First-principles data

Compound	System	Theory	Remark	Change in surface dipole moment per simulation cell from the uninhibited surface (positive when its positive end faces outward) [e Å]
Cu native-oxide surrogate, Cu2O(100) with 5.6 bridging OH per square nanometer	inhibitor layer of pyridine (bound by pyridine → C5H4N* + H*), inhibitor coverage 0.7 nm⁻² (molecules), 1.43 nm² cell	r2SCAN+rVV10	this layer may not form	0.00